Calculated properties

compound & space group & case & method & remark & result \\
\hline
reaction Co(acac)3* → Co(CH3C(O)CC(CH3)O)(acac)2* + H* on Co/Si-terminated CoSi2(110) & - & acac: acetylacetonate & harmonic transition-state theory on r2SCAN+rVV10//rev-vdW-DF2 & the same calculation in rev-vdW-DF2 missed its lab check on barriers & log10 of the forward rate constant in s⁻¹ (200 °C) 7.4; log10 of the forward rate constant in s⁻¹ (300 °C) 8.4; log10 of the forward rate constant in s⁻¹ (400 °C) 9.2; log10 of the backward rate constant in s⁻¹ (300 °C, per site at unit coverages) -5.6; log10 of the reaction probability per collision from the gas (300 °C) 0.0 \\
amorphous indium gallium zinc oxide with an atomic ratio of In:Ga:Zn = 1:1:4 & - & O atom (bonded to 4 Zn; 3.17 Å from the defect) at an O vacancy with one H 2.1 Å away (charge -1; as H on metal; the missing O was bonded to 1 Ga and 2 Zn; the metals nearest to the vacant site are Ga at 1.5 Å, Zn at 1.6 Å, Zn at 1.9 Å, Ga at 3.3 Å and Zn at 3.4 Å) & DFT-r2SCAN & not checked against measurements; a learned potential made the glass; it may ionize in a larger cell; metals trap two of the electrons, and in HSE06 such forms are almost never as stable as charge +1; without the cell's charged background, about 0.2 eV higher per unit of positive charge; with the core hole its sign may differ & initial-state O 1s binding-energy shift (relative to its element's mean in the defect-free film) -0.28 eV; initial-state O 1s binding-energy shift (relative to the same atom without the defect) 0.05 eV \\
a shorted capacitor of tetragonal (P4mm) KNbO3 (001) between SrO-ended SrNbO3(001) electrodes & - & 17 cation planes thick, ending in NbO2, cubic perovskite SrNbO3 strained to fit the film, started as one domain, polarity named as it started & r2SCAN+rVV10 & not checked against measurements; the film split into two opposed domains, so its polarization and field are only means; sensitive to the k-mesh; carriers spilled into the film in r2SCAN+rVV10, so barriers and fields reflect a pinned band edge, not the interface; rough, as the potential in the film isn't linear & electric displacement field in the film's middle 12.6 μC/cm² \\
perovskite CaTiO3 with 1 Sr for Ca and 1 Hf for Ti in 8 formula units & - & one quasi-random cell, stress-free, space group P1, pseudocubic axes a ≤ b ≤ c & DFT-PBEsol & the same calculation in r2SCAN+rVV10 missed its lab check; the perovskite cell's tilts and polarity may come from its cation order; the cell is polar, so this may be a frozen ferroelectric's response & soft-mode frequency along a 69 cm-1; soft-mode frequency along b 103 cm-1; soft-mode frequency along c 103 cm-1; soft-mode share of the ionic permittivity along a 0.29; soft-mode share of the ionic permittivity along b 0.23; soft-mode share of the ionic permittivity along c 0.28 \\
c-BP & - & Ta at an interstitial site, defect charge +1, carrier-phonon scattering not included & HSE06 (partly with r2SCAN force constants) + T-matrix and Boltzmann transport & the same calculation in r2SCAN missed its lab check on dopants that give free carriers; rough, as it's largely extrapolated to long waves; from a small supercell, whose images affect the defect strongly & lattice thermal conductivity at 300 K (1e21 defects/cm³) 20.8 W/(m K) \\
amorphous Ga-Zn oxide (Ga:Zn = 1:2) & - & Zn atom (bonded to 4 O at 1.97 to 2.14 Å), defect-free, quenched sample 6 & r2SCAN with semicore states & such values missed their lab check; a learned potential made the glass & quadrupole coupling C_Q of ⁶⁷Zn 24.7 MHz \\
Si(OH)F$_2$-OSi(OH)$_3$ + 2 HF reaction (aqueous, Si-O cleavage, SiO$_2$ cluster model) & - & associative mechanism, not the lowest pathway located, 3 additional explicit waters, preformed etchant complex at 1 mol/L & ωB97M-V/C-PCM//B3LYP-D4 & this method missed its lab check & Gibbs energy barrier at 25 °C (largest rise from the reactants or any minimum reached first) 41.4 kJ/mol \\
hydroxylated (-111) surface of monoclinic ZrO$_2$ with 4.5 bridging OH groups per nm² & - & surface Zr atom (bonded to 6 O, and to N of the adsorbate; 1.3 Å below the adsorbate-free surface's top heavy atom) beside intact adsorbed (3-aminopropyl)triethoxysilane, coverage 0.75 × 10¹⁴ cm⁻² & HSE06 ΔSCF on r2SCAN+rVV10 geometries & its lab check passed, but had no case like this; its calibration, in a metal, may not carry over; a bond of the surface opens; less sure for a transition metal in a compound & core-level Zr 3d5/2 binding energy (from the vacuum level of the adsorbate-free surface, calibrated to one measured line) 186.31 eV \\
α-cristobalite SiO$_2$(101) with a single-silanol density of 4.9 nm⁻² & - & reaction O-SiH3* + OH → O-SiH2(OH)* + H (ligand's substitution by a radical; following O-H* + SiH3(NiPr2) → O-SiH3* + HNiPr2; the grafted Si is bonded to one O of the surface), A$_{cell}$ = 1.63 nm² & HSE06-D3(BJ)//r2SCAN+rVV10 & not checked against measurements; no saddle was found & overall barrier (largest rise from any state to a later one, desorption included) 0.05 eV \\
reaction H2O2* → 2 OH* on Ir(111) precovered with 2.5 Me-amd per nm² & - & 1.61 nm² cell, Me-amd: N,N'-dimethylacetamidinate & rev-vdW-DF2 & this method missed its lab check on clean surfaces' barriers; it binds differently on the clean surface; the clean surface's cell may differ in width & energy of the transition state less that on the clean surface, both relative to the gas -0.14 eV \\
a-Al$_2$O$_3$ with a surface fluorine concentration of 7.2 at./nm² & - & etch step *AlF + *O + HF(g) + HF(g) → *AlF-F + *O-H + HF(g) (HF splitting its H-F bond over AlF and O, with a second HF as the proton's relay), at a site with one Al whose initial F bond is 1.78 Å and whose O bonds are 1.80, 1.88, 1.88 and 1.88 Å, lateral cell area 1.11 nm² & rev-vdW-DF2//r2SCAN+rVV10 & not checked against measurements; a better way to the gas may need less; one patch of a glass that a learned potential made; one site of one small amorphous model; the surface is metastable, as it has a lower form & desorption energy of the gaseous product 0.81 eV \\
rutile TiO$_2$ & - & defect pair of a Ga substitutional on Ti and H at an interstitial site, charge -1, spin 1/2, about C1 symmetry, nucleus: O with 3 Ti at 1.87 to 2.04 Å, 2.04 Å from the atom with the most spin & r2SCAN on HSE06 geometries & the sign means little, as η is near 1 & quadrupole coupling eQVzz/h of ¹⁷O 1.18 MHz \\
YF$_3$(010) with one added YF$_3$ unit & - & reaction Y* + F* + Al(CH3)3(g) → Y(CH3)* + AlF(CH3)2(g) at the added Y atom (originally bonded to 6 F), 1.66 nm² slab cell & HSE06-D3(BJ)//r2SCAN+rVV10 & not checked against measurements & reaction energy of the ligand's uptake 0.62 eV \\
(110) surface of rock salt (Fm-3m) AlN & - & chemical potential of water -1.5 eV, referenced to the energy of a free H2O molecule at 0 K, lowest-energy termination identified & r2SCAN+rVV10 & this method missed its lab check & surface energy -0.11 J/m² \\
MgO & Fm-3m & vacant Mg site, M$_{tot}$ = 3 μ_B at q = +1, M$_{tot}$ = 2 μ_B at q = 0 & DFT-HSE06 & from an extrapolated curve; such values missed their lab check & relaxation energy (charge +1, from the geometry of charge 0) 0.87 eV; Huang Rhys factor (charge +1, from the geometry of charge 0) 14 \\
Mn substituting for Cu at the Σ5 (310)[001] symmetric tilt grain boundary in θ-CuAl2 & - & solute concentration per unit boundary area: 1.1 nm⁻² & DFT-r2SCAN & may include another fault beside the boundary; the solute's site lies off the boundary plane; the functionals differ on the solute's moment & magnetic moment of the Mn solute 2.74 μB \\
ZrSi$_2$ & Cmcm & Mo substitutional on Si, lowest-energy inequivalent site & DFT-r2SCAN & not checked against measurements & solution energy (against bulk Mo and bulk Si) 1.81 eV \\
Ta & Im-3m & B trapped at a vacancy, B next to 9 Ta & DFT-r2SCAN & - & Bader charge of B -1.22 e; Bader volume of B 14.8 Å³ \\
IrSi & Pnma & vacancy-mediated migration of Ca, Si sublattice, paired with V_Si, lattice parameters b < a < c & DFT-r2SCAN & - & Bader charge of Ca (in the lowest state) 1.36 e; magnetic moment of Ca (in the lowest state) 0 μB; relaxation volume (in the lowest state) 3.5 Å³; shortest Ca-Ir distance (in the lowest state) 2.70 Å; shortest Ca-Si distance (in the lowest state) 3.10 Å \\
the reaction Rh(EtCp)(chd)(g) + 69/2 O3(g) → Rh(s) + 13 CO2(g) + 69/2 O2(g) + 17/2 H2O(g) & - & chd: 1,3-cyclohexadiene & optB88-vdW//rev-vdW-DF2 & this method missed its lab check, putting depositions too far uphill & electronic reaction energy -118.72 eV; reaction free energy with each gas at 1 bar (200 °C) -132.40 eV; reaction free energy with each gas at 1 bar (300 °C) -135.38 eV; reaction free energy with each gas at 1 bar (400 °C) -138.29 eV \\
2H-WS$_2$ & - & Ca substitutional on W & DFT-HSE06 & - & transition level above valence band (0/-1) 0.15 eV \\
Fe_3/β-Si$_3$N$_4$(0001) (bare surface) & - & adsorption only, no surface reaction & rev-vdW-DF2 & the same calculation in r2SCAN+rVV10 missed its lab check; an atom lies within the surface; the surface is metastable, as it has a lower form & energy of the heaped or upright form less the flat-lying form 1.35 eV \\
Mo2N & I41/amd & free-standing 0.85 nm thick (100) film, 4 atomic layers, 300 K, current along [010] & RPBE on rescaled r2SCAN geometries & not checked against measurements & ballistic conductance per width 6.06 G₀/nm; ballistic conductance per cross-sectional area 0.548 ×10¹⁵ S/m²; ratio to the bulk's ballistic conductance per area 0.594; ratio to the bulk's conductivity (at the same constant relaxation time) 0.558 \\
InAl3P4 & P-43m & Ba on In's site, an ordered alloy & DD-RSH-CAM & this method missed its lab check & transition level above valence band (+1/0) 0.88 eV; transition level below conduction band (+1/0) 1.67 eV; transition level above valence band (0/-1) 1.12 eV; transition level below conduction band (0/-1) 1.43 eV \\